Computed values

* monoclinic O2Zr (space group P2_1/c, monoclinic), H interstitial neighboring a Hf atom occupying a Zr lattice site, charge -1, atom: Zr with 1 H at 2.00 Å and 7 O at 2.07 to 2.36 Å, 2.0 Å from the defect: r²SCAN ΔSCF (remark: such values missed their lab check, which had only other elements) core-level Zr 3d binding-energy shift (relative to the perfect crystal) -0.53 eV, initial-state part of the Zr 3d shift (relative to the perfect crystal) -0.36 eV, final-state (screening) part of the Zr 3d shift (relative to the perfect crystal) -0.17 eV
* a-ZrO2/a-Al2O3 stack, Zr atom (bonded to 6 O at 1.96 to 2.24 Å; 2.5 Å from the defect's centre; 0.7 Å into the amorphous ZrO2 from the interface) at an O vacancy (charge +2; 0.9 Å into the amorphous Al2O3 from the interface) in a stack: HSE06 ΔSCF (remark: atoms' shifts narrowly missed their lab check; one small model of the interface; includes a wider rearrangement of the stack; atoms move off their sites) core-level Zr 3d binding-energy shift (relative to the mean line inside the amorphous ZrO2 without the defect) 0.28 eV
* orthorhombic Hf0.5Zr0.5O2(100) on amorphous SiO2, Zr atom (bonded to 2 H at 1.89 to 1.91 Å and 6 O at 2.06 to 2.42 Å; bonded to the added H; 1.5 Å into the orthorhombic Hf0.5Zr0.5O2 from the interface) at an O vacancy with added 2 H (charge 0; 0.9 Å into the orthorhombic Hf0.5Zr0.5O2 from the interface) in a stack: r²SCAN ΔSCF on HSE06 geometries (remark: atoms' shifts narrowly missed their lab check; one small model of the interface; the alloy is an ordered stand-in) core-level Zr 3d binding-energy shift (relative to the same atom without the defect) -0.17 eV